Calculated properties

We ran PBEsol+D3(BJ) on elemental tin (Sn) (space group Ia-3) (remark: doubtful: it includes the strain energy of another functional's geometry) and found that its total energy with respect to the diamond structure is 32.05 meV per atom. We ran PBEsol on sodium lanthanum titanate (NaLaTi2O6) (space group Amm2) (-2.4% (010) biaxial strain) and found that its energy difference ΔE with respect to the unstrained lattice is 16.65 meV per atom and its average in-plane stress (σ_xx + σ_yy)/2 (tensile > 0) is -9.708 GPa. We ran GFN1-xTB (tight binding) on Ru3PbO8 (space group Cmmm) (-1.5% (001) biaxial strain) and found that its cell volume per atom is 11.4 Å^3/atom. When SnSiO4 (space group C222_1) is calculated with PBE, the lattice constant a is 7.442 Å, the b is 7.450 Å, the lattice parameter c is 7.577 Å, the density is 3.333 g cm⁻³ and the mean nearest-neighbour distance is 1.692 Å. We ran PBEsol on Ba2SrF6 (space group P-3m1) and found that its cell volume per atom is 18.2 Å^3/atom. When In3Cu4ScO8 (space group C2/m) (-1.6% (001) biaxial strain) is calculated with PBE, the maximum first-shell bond length around scandium is 2.147 Å and the strain perpendicular to the (001) plane is 1.749 %. When HfAl (space group P4/mmm) is calculated with r2SCAN, the mean density of states in a window of roughly ±0.2 eV centred on E_F is 0.655 states/eV per atom, the ⟨v_F⟩ is 5.640 10⁵ m/s, the G_H is 70.35 GPa, the Young's modulus (Voigt–Reuss–Hill average) is 176.3 GPa, the second-order elastic constant C11 is 199.6 GPa and the second-order elastic constant C12 is 80.92 GPa. We ran PBEsol on Lu2CH2 (space group I-4m2) and found that its theoretical electronic band gap is 0.48 eV. We ran revPBE on Pb2SSe (space group R-3m) and found that its frequency of the lowest Γ-point optical mode (negative values denote imaginary frequencies) is 32.63 1/cm. We ran r2SCAN on a 2D form of plumbous oxide (PbO) (uniaxial strain of +2.4% in the sheet plane, transverse to the shortest primitive vector) and found that its in-plane strain perpendicular to the loading direction is -0.589 %. When In4AgNi (space group I422) ((001) in-plane biaxial strain of +1%, no out-of-plane cell relaxation) is calculated with PBE, the mean density of states in a window of roughly ±0.2 eV centred on E_F is 0.511 states/eV per atom, the energy difference ΔE with respect to the unstrained lattice is 1.955 meV per atom and the average in-plane stress (σ_xx + σ_yy)/2 (tensile > 0) is 1.405 GPa. We ran WC on AlB2-type VB2 (space group P6/mmm) (-0.8% uniaxial strain along [1-100]) and found that its mean density of states in a window of roughly ±0.2 eV centred on E_F is 0.412 states/eV per atom and its ⟨v_F⟩ is 4.828 10⁵ m/s.